Calculated properties

Within vdW-DF3-opt1, Zn2GaNO2(100) (Cmc2_1, orthorhombic) (14.4 Å film) is found to have a VBM depth below vacuum of 5.81 eV. Al3P2Sb(010) (Imm2, orthorhombic) (12.1 Å film) was studied in r²SCAN+D4, where its VBM depth below vacuum equals 4.89 eV.